Within rev-vdW-DF2//r2SCAN+rVV10, HfCl4 adsorbed on a full inhibitor layer of butyltrihydroxysilane (bound by Si(nBu)(OH)3 → SiC4H11O3* + ½ H2; 5.1 per nm²), less one molecule per cell, on bare Ru(0001) (1.57 nm² cell) (remark: not checked against measurements; it binds more strongly between the inhibitors; the reference layer relaxed to a lower form) is found to have a molecular adsorption energy (negative if bound) of -0.35 eV.

Within r2SCAN+rVV10, MoCl5 adsorbed on a full inhibitor layer of octylphosphonic acid (bound by OctPO3H2 + OH* → PC8H18O3* + H2O; 4.1 per nm²), less one molecule per cell, on amorphous SiO2 with 4.1 OH per nm² (1.45 nm² cell) (remark: not checked against measurements; one patch of a glass that a learned potential made; the reference layer relaxed to a lower form; the slab has a lower form) is found to have a molecular adsorption energy (negative if bound) of -0.77 eV.

Dicarbonyl(cyclopentadienyl)cobalt adsorbed on a full inhibitor layer of butanethiol (bound by BuSH → C4H9S* + ½ H2; 6.1 per nm²), less one molecule per cell, on clean copper (111) surface (1.48 nm² cell) was studied in optB88-vdW//r2SCAN+rVV10 (remark: not checked against measurements), where its molecular adsorption energy (negative if bound) equals -0.65 eV.

Within r2SCAN+rVV10, trimethylaluminium adsorbed on a full inhibitor layer of butanethiol (bound by BuSH → C4H9S* + ½ H2; 6.1 per nm²) on clean tungsten (110) surface (1.48 nm² cell) (remark: not checked against measurements) is found to have a molecular adsorption energy (negative if bound) of -0.32 eV.

Within rev-vdW-DF2//r2SCAN+rVV10, HfCl4 adsorbed on a full inhibitor layer of FC6H4NH2 (bound by FC6H4NH2 + OH* → C6H5NF* + H2O; 3.3 per nm²), less one molecule per cell, on amorphous HfO2 with 6.7 OH/nm² (1.19 nm² cell) (remark: not checked against measurements; includes a rearrangement of the surface; one patch of a glass that a learned potential made) is found to have a molecular adsorption energy (negative if bound) of -2.33 eV.

(1,3-cyclohexadiene)(p-cymene)ruthenium adsorbed on a full inhibitor layer of butanethiol (bound by BuSH → C4H9S* + ½ H2; 5.6 per nm²) on bare TiN(100) surface (1.78 nm² cell) was studied in rev-vdW-DF2//r2SCAN+rVV10 (remark: not checked against measurements; its electronic state is in doubt; the reference layer relaxed to a lower form), where its molecular adsorption energy (negative if bound) equals -0.49 eV.